Relaxed structures from a DFT study of these cases:
- a 2-atom Sb cluster on Si(100)-(2×1), with one H on each dimer atom
- a single Sb adatom on Si(100)-(2×1), with one H on each dimer atom
- a 3-atom Sb cluster on Si(100)-(2×1), with one H on each dimer atom
- a 4-atom Sb cluster on Si(100)-(2×1), with one H on each dimer atom
- a 5-atom Sb cluster on Si(100)-(2×1), with one H on each dimer atom
- a 6-atom Sb cluster on Si(100)-(2×1), with one H on each dimer atom

They can include metastable forms and reference structures, such as a clean host or a free molecule. Learned potentials proposed many of the starting structures, and made any amorphous part.

A slab (H24Sb3Si56, net moment 1 μB), relaxed in rev-vdW-DF2 with the first 32 atoms held:
83
Lattice="10.8715 0 0 0 10.8715 0 0 0 28.8" pbc="T T F"
H 0.804 0.807 2.006
H 6.238 0.805 2
H 1.911 1.913 2.006
H 7.349 1.916 2
H 3.522 3.525 2.006
H 8.956 3.523 2
H 4.629 4.631 2.006
H 10.066 4.633 2
H 0.802 6.241 2
H 6.24 6.243 2.006
H 7.347 7.349 2.006
H 1.913 7.351 2
H 3.52 8.959 2
H 8.958 8.961 2.006
H 4.631 10.069 2
H 10.064 10.067 2.006
Si -0.001 0.001 2.928
Si 5.434 0.001 2.928
Si 2.716 2.719 2.928
Si 8.152 2.719 2.928
Si -0.001 5.437 2.928
Si 5.434 5.437 2.928
Si 2.716 8.155 2.928
Si 8.152 8.155 2.928
Si 4.076 1.36 4.287
Si 9.511 1.36 4.287
Si 1.358 4.078 4.287
Si 6.793 4.078 4.287
Si 4.076 6.796 4.287
Si 9.511 6.796 4.287
Si 1.358 9.514 4.287
Si 6.793 9.514 4.287
Si 8.127 0.023 5.654
Si 5.456 2.695 5.655
Si 10.849 2.741 5.652
Si 8.174 5.416 5.653
Si 2.695 5.457 5.654
Si 0.02 8.133 5.654
Si 5.413 8.18 5.653
Si 2.742 10.851 5.653
Si 1.362 1.361 6.937
Si 4.074 4.073 6.941
Si 6.795 6.801 6.938
Si 9.507 9.512 6.938
Si 6.788 1.356 7.104
Si 9.51 4.076 7.096
Si 1.359 6.796 7.098
Si 4.082 9.52 7.102
Si 10.87 0.002 8.253
Si 2.72 2.712 8.273
Si 5.434 5.439 8.256
Si 8.149 8.158 8.271
Si 5.435 0.001 8.528
Si 8.151 2.715 8.503
Si 10.869 5.435 8.502
Si 2.722 8.159 8.5
Si 6.721 4.154 9.749
Si 1.285 9.59 9.746
Si 9.586 1.283 9.752
Si 4.001 1.431 9.791
Si 1.428 4.005 9.758
Si 4.151 6.725 9.753
Si 9.44 6.865 9.757
Si 6.87 9.44 9.786
Si 2.188 0.506 10.991
Si 0.491 2.221 10.986
Si 4.925 3.248 10.98
Si 3.212 4.945 10.98
Si 7.656 5.93 10.987
Si 5.944 7.632 10.992
Si 10.384 8.647 10.978
Si 8.684 10.357 10.987
H 2.526 0.105 12.4
H 0.102 2.601 12.389
H 5.308 2.94 12.403
H 2.837 5.326 12.386
H 8.036 5.54 12.389
H 5.553 7.984 12.402
H 10.773 8.268 12.38
H 8.344 10.741 12.399
Sb 5.408 0.041 13.635
Sb 4.739 2.394 15.157
Sb 7.193 1.259 15.315

A slab (H24Sb3Si56, net moment 1 μB), relaxed in PBEsol with the first 32 atoms held:
83
Lattice="10.8715 0 0 0 10.8715 0 0 0 28.8" pbc="T T F"
H 0.804 0.807 2.006
H 6.238 0.805 2
H 1.911 1.913 2.006
H 7.349 1.916 2
H 3.522 3.525 2.006
H 8.956 3.523 2
H 4.629 4.631 2.006
H 10.066 4.633 2
H 0.802 6.241 2
H 6.24 6.243 2.006
H 7.347 7.349 2.006
H 1.913 7.351 2
H 3.52 8.959 2
H 8.958 8.961 2.006
H 4.631 10.069 2
H 10.064 10.067 2.006
Si -0.001 0.001 2.928
Si 5.434 0.001 2.928
Si 2.716 2.719 2.928
Si 8.152 2.719 2.928
Si -0.001 5.437 2.928
Si 5.434 5.437 2.928
Si 2.716 8.155 2.928
Si 8.152 8.155 2.928
Si 4.076 1.36 4.287
Si 9.511 1.36 4.287
Si 1.358 4.078 4.287
Si 6.793 4.078 4.287
Si 4.076 6.796 4.287
Si 9.511 6.796 4.287
Si 1.358 9.514 4.287
Si 6.793 9.514 4.287
Si 8.13 0.023 5.641
Si 5.457 2.697 5.641
Si 10.848 2.744 5.639
Si 8.178 5.415 5.639
Si 2.692 5.462 5.643
Si 0.024 8.13 5.643
Si 5.409 8.177 5.639
Si 2.739 10.848 5.639
Si 1.357 1.36 6.91
Si 4.073 4.08 6.916
Si 6.793 6.796 6.91
Si 9.513 9.512 6.915
Si 6.793 1.36 7.073
Si 9.525 4.092 7.074
Si 1.357 6.796 7.085
Si 4.061 9.5 7.074
Si 0.004 -0.001 8.228
Si 2.711 2.721 8.228
Si 5.432 5.443 8.228
Si 8.154 8.149 8.228
Si 8.164 2.731 8.449
Si 5.423 10.861 8.449
Si 0.006 5.444 8.495
Si 2.709 8.147 8.495
Si 9.588 1.305 9.689
Si 3.998 1.415 9.689
Si 1.438 4.004 9.737
Si 6.738 4.155 9.689
Si 4.149 6.715 9.737
Si 9.437 6.877 9.737
Si 6.849 9.437 9.689
Si 1.276 9.588 9.737
Si 2.209 0.516 10.927
Si 0.506 2.204 10.927
Si 4.975 3.178 10.885
Si 3.288 4.866 10.915
Si 7.637 5.944 10.927
Si 5.949 7.648 10.927
Si 10.299 8.726 10.915
Si 8.612 10.413 10.885
H 2.589 0.15 12.339
H 0.126 2.569 12.339
H 5.344 2.809 12.296
H 8.002 5.564 12.339
H 5.584 8.027 12.339
H 8.242 10.783 12.296
H 3.012 5.143 12.374
H 10.576 8.45 12.375
Sb 0.347 5.785 12.808
Sb 2.365 7.803 12.826
Sb 1.346 6.782 15.112

A slab (H24Sb3Si56, net moment 1 μB), relaxed in rev-vdW-DF2 with the first 32 atoms held:
83
Lattice="10.8715 0 0 0 10.8715 0 0 0 28.8" pbc="T T F"
H 0.804 0.807 2.006
H 6.238 0.805 2
H 1.911 1.913 2.006
H 7.349 1.916 2
H 3.522 3.525 2.006
H 8.956 3.523 2
H 4.629 4.631 2.006
H 10.066 4.633 2
H 0.802 6.241 2
H 6.24 6.243 2.006
H 7.347 7.349 2.006
H 1.913 7.351 2
H 3.52 8.959 2
H 8.958 8.961 2.006
H 4.631 10.069 2
H 10.064 10.067 2.006
Si -0.001 0.001 2.928
Si 5.434 0.001 2.928
Si 2.716 2.719 2.928
Si 8.152 2.719 2.928
Si -0.001 5.437 2.928
Si 5.434 5.437 2.928
Si 2.716 8.155 2.928
Si 8.152 8.155 2.928
Si 4.076 1.36 4.287
Si 9.511 1.36 4.287
Si 1.358 4.078 4.287
Si 6.793 4.078 4.287
Si 4.076 6.796 4.287
Si 9.511 6.796 4.287
Si 1.358 9.514 4.287
Si 6.793 9.514 4.287
Si 8.132 0.021 5.654
Si 5.455 2.699 5.654
Si 10.85 2.743 5.652
Si 8.176 5.417 5.652
Si 2.693 5.461 5.656
Si 0.022 8.131 5.656
Si 5.41 8.175 5.652
Si 2.737 10.849 5.652
Si 1.358 1.36 6.936
Si 4.073 4.08 6.942
Si 6.794 6.796 6.937
Si 9.514 9.511 6.942
Si 6.793 1.36 7.094
Si 9.526 4.093 7.096
Si 1.358 6.796 7.109
Si 4.061 9.499 7.096
Si 0.004 0 8.265
Si 2.711 2.72 8.265
Si 5.433 5.442 8.265
Si 8.154 8.15 8.265
Si 8.165 2.732 8.481
Si 0.007 5.445 8.532
Si 2.708 8.147 8.531
Si 5.422 10.86 8.481
Si 9.585 1.306 9.737
Si 4.002 1.414 9.737
Si 6.74 4.152 9.737
Si 6.847 9.44 9.737
Si 1.44 4.003 9.787
Si 4.151 6.714 9.786
Si 9.437 6.878 9.787
Si 1.275 9.589 9.786
Si 4.983 3.17 10.95
Si 8.604 10.422 10.95
Si 2.216 0.512 10.992
Si 0.499 2.208 10.992
Si 3.287 4.867 10.983
Si 7.641 5.938 10.992
Si 5.946 7.655 10.992
Si 10.3 8.725 10.983
H 2.609 0.151 12.398
H 0.107 2.568 12.398
H 5.363 2.791 12.354
H 3.003 5.152 12.431
H 8.002 5.545 12.398
H 5.584 8.047 12.398
H 10.586 8.441 12.431
H 8.224 10.801 12.354
Sb 0.339 5.776 13.351
Sb 2.375 7.813 13.371
Sb 1.348 6.78 15.666

A slab (H24Sb4Si56), relaxed in r2SCAN+rVV10 with the first 32 atoms held:
84
Lattice="10.8715 0 0 0 10.8715 0 0 0 28.8" pbc="T T F"
H 0.804 0.807 2.006
H 6.238 0.805 2
H 1.911 1.913 2.006
H 7.349 1.916 2
H 3.522 3.525 2.006
H 8.956 3.523 2
H 4.629 4.631 2.006
H 10.066 4.633 2
H 0.802 6.241 2
H 6.24 6.243 2.006
H 7.347 7.349 2.006
H 1.913 7.351 2
H 3.52 8.959 2
H 8.958 8.961 2.006
H 4.631 10.069 2
H 10.064 10.067 2.006
Si -0.001 0.001 2.928
Si 5.434 0.001 2.928
Si 2.716 2.719 2.928
Si 8.152 2.719 2.928
Si -0.001 5.437 2.928
Si 5.434 5.437 2.928
Si 2.716 8.155 2.928
Si 8.152 8.155 2.928
Si 4.076 1.36 4.287
Si 9.511 1.36 4.287
Si 1.358 4.078 4.287
Si 6.793 4.078 4.287
Si 4.076 6.796 4.287
Si 9.511 6.796 4.287
Si 1.358 9.514 4.287
Si 6.793 9.514 4.287
Si 8.13 0.023 5.644
Si 5.456 2.697 5.644
Si 10.848 2.744 5.642
Si 8.177 5.415 5.642
Si 2.693 5.461 5.646
Si 0.022 8.131 5.646
Si 5.41 8.177 5.642
Si 2.739 10.848 5.642
Si 1.357 1.36 6.914
Si 4.074 4.079 6.922
Si 6.794 6.796 6.915
Si 9.512 9.512 6.921
Si 6.793 1.36 7.081
Si 9.52 4.087 7.08
Si 1.357 6.795 7.09
Si 4.066 9.505 7.08
Si 0.003 0.003 8.233
Si 2.712 2.718 8.234
Si 5.436 5.441 8.233
Si 8.151 8.151 8.234
Si 8.161 2.728 8.467
Si 0.003 5.441 8.499
Si 2.712 8.15 8.498
Si 5.425 10.864 8.467
Si 9.588 1.299 9.71
Si 3.998 1.421 9.71
Si 1.438 4 9.741
Si 6.732 4.155 9.71
Si 4.153 6.714 9.738
Si 9.433 6.877 9.74
Si 6.854 9.437 9.71
Si 1.276 9.592 9.738
Si 2.211 0.51 10.948
Si 0.504 2.208 10.949
Si 4.96 3.193 10.914
Si 3.267 4.887 10.934
Si 7.641 5.942 10.949
Si 5.943 7.65 10.948
Si 10.32 8.706 10.933
Si 8.627 10.398 10.913
H 2.593 0.142 12.344
H 0.12 2.573 12.346
H 5.33 2.823 12.312
H 8.006 5.559 12.345
H 5.575 8.031 12.344
H 8.256 10.769 12.312
H 2.962 5.197 12.357
H 10.629 8.4 12.357
Sb 0.341 5.776 13.801
Sb 2.332 7.772 13.861
Sb 2.309 5.744 15.822
Sb 0.301 7.746 15.82

A slab (H24Sb4Si56), relaxed in r2SCAN+rVV10 with the first 32 atoms held:
84
Lattice="10.8715 0 0 0 10.8715 0 0 0 28.8" pbc="T T F"
H 0.804 0.807 2.006
H 6.238 0.805 2
H 1.911 1.913 2.006
H 7.349 1.916 2
H 3.522 3.525 2.006
H 8.956 3.523 2
H 4.629 4.631 2.006
H 10.066 4.633 2
H 0.802 6.241 2
H 6.24 6.243 2.006
H 7.347 7.349 2.006
H 1.913 7.351 2
H 3.52 8.959 2
H 8.958 8.961 2.006
H 4.631 10.069 2
H 10.064 10.067 2.006
Si -0.001 0.001 2.928
Si 5.434 0.001 2.928
Si 2.716 2.719 2.928
Si 8.152 2.719 2.928
Si -0.001 5.437 2.928
Si 5.434 5.437 2.928
Si 2.716 8.155 2.928
Si 8.152 8.155 2.928
Si 4.076 1.36 4.287
Si 9.511 1.36 4.287
Si 1.358 4.078 4.287
Si 6.793 4.078 4.287
Si 4.076 6.796 4.287
Si 9.511 6.796 4.287
Si 1.358 9.514 4.287
Si 6.793 9.514 4.287
Si 8.13 0.026 5.642
Si 5.459 2.697 5.642
Si 10.846 2.743 5.646
Si 8.176 5.413 5.646
Si 2.693 5.459 5.642
Si 0.02 8.131 5.642
Si 5.413 8.177 5.644
Si 2.739 10.851 5.644
Si 1.356 1.361 6.921
Si 4.076 4.078 6.915
Si 6.794 6.794 6.922
Si 9.511 9.514 6.914
Si 6.803 1.369 7.081
Si 9.511 4.077 7.09
Si 1.349 6.787 7.08
Si 4.075 9.514 7.081
Si 10.866 0 8.235
Si 2.717 2.723 8.233
Si 5.433 5.433 8.235
Si 8.156 8.156 8.233
Si 5.443 0.01 8.467
Si 8.156 2.723 8.5
Si 10.866 5.432 8.497
Si 2.708 8.146 8.467
Si 9.592 1.282 9.741
Si 4.014 1.437 9.71
Si 1.435 3.997 9.738
Si 6.715 4.159 9.741
Si 4.136 6.719 9.711
Si 9.43 6.874 9.737
Si 6.87 9.452 9.71
Si 1.281 9.575 9.711
Si 2.242 0.476 10.914
Si 0.549 2.169 10.934
Si 4.922 3.225 10.948
Si 3.224 4.932 10.948
Si 7.603 5.989 10.933
Si 5.909 7.68 10.914
Si 10.365 8.663 10.948
Si 8.658 10.361 10.948
H 2.613 0.106 12.312
H 5.286 2.841 12.346
H 2.856 5.314 12.344
H 5.539 8.051 12.312
H 10.747 8.294 12.344
H 8.274 10.725 12.345
H 0.244 2.479 12.357
H 7.914 5.685 12.356
Sb 8.476 3.05 13.783
Sb 10.477 5.035 13.882
Sb 10.417 2.995 15.83
Sb 8.42 5.009 15.813

A slab (H24Sb4Si56), relaxed in r2SCAN+rVV10 with the first 32 atoms held:
84
Lattice="10.8715 0 0 0 10.8715 0 0 0 28.8" pbc="T T F"
H 0.804 0.807 2.006
H 6.238 0.805 2
H 1.911 1.913 2.006
H 7.349 1.916 2
H 3.522 3.525 2.006
H 8.956 3.523 2
H 4.629 4.631 2.006
H 10.066 4.633 2
H 0.802 6.241 2
H 6.24 6.243 2.006
H 7.347 7.349 2.006
H 1.913 7.351 2
H 3.52 8.959 2
H 8.958 8.961 2.006
H 4.631 10.069 2
H 10.064 10.067 2.006
Si -0.001 0.001 2.928
Si 5.434 0.001 2.928
Si 2.716 2.719 2.928
Si 8.152 2.719 2.928
Si -0.001 5.437 2.928
Si 5.434 5.437 2.928
Si 2.716 8.155 2.928
Si 8.152 8.155 2.928
Si 4.076 1.36 4.287
Si 9.511 1.36 4.287
Si 1.358 4.078 4.287
Si 6.793 4.078 4.287
Si 4.076 6.796 4.287
Si 9.511 6.796 4.287
Si 1.358 9.514 4.287
Si 6.793 9.514 4.287
Si 8.128 0.023 5.642
Si 5.457 2.695 5.643
Si 10.848 2.741 5.644
Si 8.174 5.415 5.644
Si 2.695 5.461 5.642
Si 0.023 8.133 5.642
Si 5.411 8.179 5.646
Si 2.741 10.849 5.646
Si 1.359 1.359 6.921
Si 4.075 4.078 6.915
Si 6.793 6.797 6.921
Si 9.511 9.514 6.915
Si 6.785 1.352 7.082
Si 9.511 4.078 7.082
Si 1.366 6.804 7.081
Si 4.076 9.514 7.09
Si 2.72 2.72 8.235
Si 5.431 5.436 8.233
Si 8.153 8.158 8.235
Si 10.869 10.869 8.233
Si 8.145 2.711 8.47
Si 0.006 5.444 8.47
Si 2.721 8.159 8.497
Si 5.431 10.869 8.498
Si 9.575 1.283 9.712
Si 3.995 1.438 9.739
Si 1.435 4.015 9.713
Si 6.716 4.141 9.712
Si 4.157 6.718 9.737
Si 9.448 6.873 9.713
Si 6.871 9.432 9.739
Si 1.28 9.595 9.737
Si 2.172 0.545 10.937
Si 0.476 2.241 10.92
Si 4.929 3.229 10.949
Si 3.221 4.929 10.949
Si 7.675 5.914 10.919
Si 5.978 7.61 10.938
Si 10.363 8.66 10.949
Si 8.663 10.367 10.949
H 0.097 2.619 12.314
H 5.313 2.86 12.345
H 2.838 5.3 12.344
H 8.057 5.531 12.311
H 10.734 8.277 12.345
H 8.294 10.752 12.345
H 2.492 0.221 12.356
H 5.653 7.931 12.356
Sb 5.09 10.533 13.887
Sb 3.093 8.542 13.954
Sb 5.115 8.58 15.924
Sb 3.114 10.585 15.902

A slab (H24Sb4Si56), relaxed in r2SCAN+rVV10 with the first 32 atoms held:
84
Lattice="10.8715 0 0 0 10.8715 0 0 0 28.8" pbc="T T F"
H 0.804 0.807 2.006
H 6.238 0.805 2
H 1.911 1.913 2.006
H 7.349 1.916 2
H 3.522 3.525 2.006
H 8.956 3.523 2
H 4.629 4.631 2.006
H 10.066 4.633 2
H 0.802 6.241 2
H 6.24 6.243 2.006
H 7.347 7.349 2.006
H 1.913 7.351 2
H 3.52 8.959 2
H 8.958 8.961 2.006
H 4.631 10.069 2
H 10.064 10.067 2.006
Si -0.001 0.001 2.928
Si 5.434 0.001 2.928
Si 2.716 2.719 2.928
Si 8.152 2.719 2.928
Si -0.001 5.437 2.928
Si 5.434 5.437 2.928
Si 2.716 8.155 2.928
Si 8.152 8.155 2.928
Si 4.076 1.36 4.287
Si 9.511 1.36 4.287
Si 1.358 4.078 4.287
Si 6.793 4.078 4.287
Si 4.076 6.796 4.287
Si 9.511 6.796 4.287
Si 1.358 9.514 4.287
Si 6.793 9.514 4.287
Si 8.13 0.024 5.643
Si 5.457 2.698 5.642
Si 10.847 2.741 5.644
Si 8.173 5.414 5.644
Si 2.695 5.462 5.644
Si 0.026 8.132 5.641
Si 5.41 8.178 5.646
Si 2.739 10.848 5.644
Si 1.357 1.356 6.92
Si 4.076 4.08 6.918
Si 6.789 6.794 6.92
Si 9.518 9.515 6.912
Si 6.79 1.36 7.08
Si 9.511 4.079 7.083
Si 1.364 6.802 7.085
Si 4.071 9.511 7.088
Si 2.719 2.717 8.229
Si 5.428 5.439 8.243
Si 8.159 8.155 8.221
Si 0 10.869 8.241
Si 5.43 0.002 8.481
Si 8.148 2.717 8.479
Si 0.003 5.442 8.476
Si 2.716 8.156 8.503
Si 9.579 1.284 9.721
Si 3.998 1.437 9.728
Si 1.435 4.005 9.711
Si 6.716 4.148 9.724
Si 9.44 6.874 9.715
Si 6.876 9.44 9.703
Si 1.278 9.59 9.748
Si 4.149 6.72 9.751
Si 2.191 0.535 10.941
Si 0.489 2.231 10.931
Si 3.22 4.913 10.949
Si 7.661 5.933 10.931
Si 5.976 7.642 10.919
Si 10.346 8.665 10.949
Si 8.647 10.369 10.942
Si 4.931 3.219 10.951
H 0.119 2.611 12.327
H 5.305 2.84 12.346
H 2.813 5.248 12.347
H 8.033 5.571 12.332
H 5.687 8.044 12.325
H 10.703 8.28 12.346
H 8.257 10.742 12.336
H 2.553 0.213 12.355
Sb 2.961 8.243 13.464
Sb 4.317 10.284 14.749
Sb 4.263 6.497 15.182
Sb 6.276 8.392 15.253

A slab (H24Sb4Si56), relaxed in r2SCAN+rVV10 with the first 32 atoms held:
84
Lattice="10.8715 0 0 0 10.8715 0 0 0 28.8" pbc="T T F"
H 0.804 0.807 2.006
H 6.238 0.805 2
H 1.911 1.913 2.006
H 7.349 1.916 2
H 3.522 3.525 2.006
H 8.956 3.523 2
H 4.629 4.631 2.006
H 10.066 4.633 2
H 0.802 6.241 2
H 6.24 6.243 2.006
H 7.347 7.349 2.006
H 1.913 7.351 2
H 3.52 8.959 2
H 8.958 8.961 2.006
H 4.631 10.069 2
H 10.064 10.067 2.006
Si -0.001 0.001 2.928
Si 5.434 0.001 2.928
Si 2.716 2.719 2.928
Si 8.152 2.719 2.928
Si -0.001 5.437 2.928
Si 5.434 5.437 2.928
Si 2.716 8.155 2.928
Si 8.152 8.155 2.928
Si 4.076 1.36 4.287
Si 9.511 1.36 4.287
Si 1.358 4.078 4.287
Si 6.793 4.078 4.287
Si 4.076 6.796 4.287
Si 9.511 6.796 4.287
Si 1.358 9.514 4.287
Si 6.793 9.514 4.287
Si 8.127 0.024 5.641
Si 5.457 2.695 5.643
Si 10.848 2.741 5.644
Si 8.174 5.415 5.645
Si 2.694 5.461 5.641
Si 0.022 8.133 5.643
Si 5.412 8.178 5.646
Si 2.741 10.849 5.646
Si 1.359 1.36 6.92
Si 4.076 4.08 6.914
Si 6.793 6.798 6.923
Si 9.508 9.513 6.915
Si 6.789 1.354 7.082
Si 9.511 4.077 7.083
Si 1.362 6.799 7.08
Si 4.078 9.514 7.088
Si 2.72 2.723 8.231
Si 5.431 5.436 8.235
Si 8.151 8.159 8.239
Si 10.866 10.87 8.229
Si 8.147 2.713 8.477
Si 0.003 5.442 8.476
Si 2.72 8.154 8.488
Si 5.435 10.87 8.495
Si 9.579 1.28 9.718
Si 4 1.441 9.727
Si 1.435 4.011 9.718
Si 6.715 4.145 9.718
Si 4.152 6.717 9.736
Si 9.444 6.873 9.719
Si 6.873 9.438 9.745
Si 1.277 9.586 9.721
Si 2.181 0.531 10.908
Si 0.488 2.229 10.926
Si 7.665 5.922 10.929
Si 5.966 7.619 10.938
Si 10.368 8.658 10.95
Si 4.927 3.229 10.95
Si 3.22 4.928 10.952
Si 8.669 10.365 10.957
H 2.52 0.176 12.314
H 0.123 2.592 12.329
H 5.313 2.859 12.346
H 2.838 5.302 12.347
H 8.038 5.549 12.326
H 10.747 8.272 12.342
H 5.626 7.944 12.356
H 8.305 10.748 12.353
Sb 4.985 10.552 13.703
Sb 3.383 8.391 14.356
Sb 1.456 10.282 14.99
Sb 3.54 1.129 15.577

A slab (H24Sb4Si56), relaxed in r2SCAN+rVV10 with the first 32 atoms held:
84
Lattice="10.8715 0 0 0 10.8715 0 0 0 28.8" pbc="T T F"
H 0.804 0.807 2.006
H 6.238 0.805 2
H 1.911 1.913 2.006
H 7.349 1.916 2
H 3.522 3.525 2.006
H 8.956 3.523 2
H 4.629 4.631 2.006
H 10.066 4.633 2
H 0.802 6.241 2
H 6.24 6.243 2.006
H 7.347 7.349 2.006
H 1.913 7.351 2
H 3.52 8.959 2
H 8.958 8.961 2.006
H 4.631 10.069 2
H 10.064 10.067 2.006
Si -0.001 0.001 2.928
Si 5.434 0.001 2.928
Si 2.716 2.719 2.928
Si 8.152 2.719 2.928
Si -0.001 5.437 2.928
Si 5.434 5.437 2.928
Si 2.716 8.155 2.928
Si 8.152 8.155 2.928
Si 4.076 1.36 4.287
Si 9.511 1.36 4.287
Si 1.358 4.078 4.287
Si 6.793 4.078 4.287
Si 4.076 6.796 4.287
Si 9.511 6.796 4.287
Si 1.358 9.514 4.287
Si 6.793 9.514 4.287
Si 8.128 0.025 5.643
Si 5.458 2.695 5.644
Si 10.847 2.743 5.644
Si 8.176 5.414 5.643
Si 2.693 5.459 5.643
Si 0.021 8.131 5.643
Si 5.412 8.179 5.643
Si 2.74 10.851 5.643
Si 1.358 1.361 6.918
Si 4.074 4.075 6.917
Si 6.796 6.799 6.916
Si 9.508 9.513 6.917
Si 6.794 1.36 7.086
Si 9.511 4.078 7.085
Si 1.355 6.793 7.083
Si 4.077 9.517 7.083
Si 10.868 0.001 8.228
Si 2.715 2.719 8.238
Si 5.438 5.435 8.225
Si 8.151 8.157 8.238
Si 5.436 0.002 8.489
Si 8.153 2.719 8.486
Si 10.868 5.436 8.488
Si 2.715 8.157 8.476
Si 9.592 1.283 9.725
Si 4 1.437 9.731
Si 1.431 4 9.732
Si 6.716 4.157 9.723
Si 4.153 6.722 9.706
Si 9.433 6.872 9.729
Si 6.87 9.44 9.735
Si 1.278 9.588 9.717
Si 2.208 0.5 10.938
Si 4.921 3.237 10.939
Si 3.223 4.942 10.932
Si 7.642 5.944 10.946
Si 5.935 7.643 10.936
Si 10.366 8.66 10.946
Si 8.667 10.366 10.947
Si 0.507 2.207 10.953
H 2.589 0.096 12.326
H 0.121 2.579 12.347
H 5.306 2.87 12.338
H 2.857 5.343 12.325
H 8.014 5.565 12.342
H 5.536 8.011 12.33
H 10.75 8.285 12.339
H 8.3 10.747 12.345
Sb 6.254 9.893 14.729
Sb 2.349 3.692 14.914
Sb 5.737 1.588 14.951
Sb 2.917 1.136 15.126

A slab (H24Sb4Si56), relaxed in PBEsol with the first 32 atoms held:
84
Lattice="10.8715 0 0 0 10.8715 0 0 0 28.8" pbc="T T F"
H 0.804 0.807 2.006
H 6.238 0.805 2
H 1.911 1.913 2.006
H 7.349 1.916 2
H 3.522 3.525 2.006
H 8.956 3.523 2
H 4.629 4.631 2.006
H 10.066 4.633 2
H 0.802 6.241 2
H 6.24 6.243 2.006
H 7.347 7.349 2.006
H 1.913 7.351 2
H 3.52 8.959 2
H 8.958 8.961 2.006
H 4.631 10.069 2
H 10.064 10.067 2.006
Si -0.001 0.001 2.928
Si 5.434 0.001 2.928
Si 2.716 2.719 2.928
Si 8.152 2.719 2.928
Si -0.001 5.437 2.928
Si 5.434 5.437 2.928
Si 2.716 8.155 2.928
Si 8.152 8.155 2.928
Si 4.076 1.36 4.287
Si 9.511 1.36 4.287
Si 1.358 4.078 4.287
Si 6.793 4.078 4.287
Si 4.076 6.796 4.287
Si 9.511 6.796 4.287
Si 1.358 9.514 4.287
Si 6.793 9.514 4.287
Si 8.13 0.024 5.639
Si 5.458 2.698 5.64
Si 10.846 2.741 5.64
Si 8.172 5.414 5.641
Si 2.694 5.465 5.639
Si 0.027 8.131 5.639
Si 5.409 8.178 5.642
Si 2.741 10.844 5.64
Si 1.355 1.351 6.908
Si 4.08 4.088 6.911
Si 6.787 6.794 6.916
Si 9.517 9.515 6.908
Si 6.79 1.357 7.072
Si 9.511 4.08 7.073
Si 1.369 6.806 7.081
Si 4.07 9.506 7.083
Si 2.719 2.716 8.205
Si 5.423 5.449 8.246
Si 8.157 8.155 8.216
Si 0.005 10.864 8.234
Si 8.149 2.717 8.462
Si 0.003 5.446 8.458
Si 2.722 8.155 8.504
Si 5.431 10.867 8.466
Si 9.578 1.285 9.7
Si 3.999 1.436 9.694
Si 1.431 4.003 9.678
Si 6.719 4.147 9.704
Si 9.444 6.873 9.699
Si 6.871 9.437 9.697
Si 1.282 9.586 9.748
Si 4.151 6.729 9.773
Si 2.189 0.551 10.908
Si 0.489 2.234 10.898
Si 4.932 3.212 10.916
Si 3.221 4.889 10.916
Si 7.667 5.927 10.908
Si 5.992 7.64 10.937
Si 10.338 8.671 10.931
Si 8.647 10.372 10.917
H 2.574 0.27 12.346
H 0.129 2.616 12.308
H 5.295 2.832 12.326
H 2.817 5.181 12.344
H 8.047 5.558 12.317
H 10.696 8.291 12.347
H 8.264 10.745 12.324
H 5.753 8.028 12.38
Sb 2.913 8.224 12.802
Sb 3.849 10.175 14.502
Sb 3.61 6.407 14.776
Sb 5.567 8.221 15.432

A slab (H24Sb4Si56), relaxed in rev-vdW-DF2 with the first 32 atoms held:
84
Lattice="10.8715 0 0 0 10.8715 0 0 0 28.8" pbc="T T F"
H 0.804 0.807 2.006
H 6.238 0.805 2
H 1.911 1.913 2.006
H 7.349 1.916 2
H 3.522 3.525 2.006
H 8.956 3.523 2
H 4.629 4.631 2.006
H 10.066 4.633 2
H 0.802 6.241 2
H 6.24 6.243 2.006
H 7.347 7.349 2.006
H 1.913 7.351 2
H 3.52 8.959 2
H 8.958 8.961 2.006
H 4.631 10.069 2
H 10.064 10.067 2.006
Si -0.001 0.001 2.928
Si 5.434 0.001 2.928
Si 2.716 2.719 2.928
Si 8.152 2.719 2.928
Si -0.001 5.437 2.928
Si 5.434 5.437 2.928
Si 2.716 8.155 2.928
Si 8.152 8.155 2.928
Si 4.076 1.36 4.287
Si 9.511 1.36 4.287
Si 1.358 4.078 4.287
Si 6.793 4.078 4.287
Si 4.076 6.796 4.287
Si 9.511 6.796 4.287
Si 1.358 9.514 4.287
Si 6.793 9.514 4.287
Si 8.13 0.023 5.653
Si 5.456 2.698 5.652
Si 10.848 2.74 5.654
Si 8.172 5.415 5.654
Si 2.695 5.461 5.654
Si 0.025 8.133 5.652
Si 5.41 8.177 5.656
Si 2.739 10.848 5.654
Si 1.356 1.355 6.94
Si 4.077 4.08 6.938
Si 6.789 6.794 6.942
Si 9.518 9.515 6.934
Si 6.79 1.359 7.096
Si 9.511 4.079 7.099
Si 1.364 6.802 7.102
Si 4.07 9.51 7.105
Si 2.718 2.716 8.257
Si 5.427 5.439 8.273
Si 8.159 8.155 8.252
Si 0 10.868 8.271
Si 5.429 0.001 8.505
Si 8.148 2.717 8.502
Si 0.003 5.443 8.5
Si 2.716 8.156 8.529
Si 1.432 4.007 9.745
Si 6.873 9.442 9.741
Si 9.576 1.286 9.757
Si 3.999 1.434 9.762
Si 6.717 4.145 9.76
Si 4.148 6.721 9.789
Si 9.442 6.873 9.753
Si 1.278 9.587 9.787
Si 2.192 0.534 10.984
Si 0.485 2.236 10.977
Si 4.934 3.214 10.996
Si 3.218 4.913 10.993
Si 7.665 5.927 10.977
Si 5.975 7.643 10.966
Si 10.346 8.662 11
Si 8.643 10.374 10.988
H 2.565 0.209 12.406
H 0.109 2.623 12.381
H 5.314 2.826 12.399
H 2.806 5.254 12.399
H 8.044 5.558 12.386
H 5.684 8.048 12.382
H 10.702 8.275 12.409
H 8.247 10.755 12.389
Sb 3 8.269 13.55
Sb 4.397 10.347 14.768
Sb 6.372 8.432 15.229
Sb 4.325 6.55 15.308
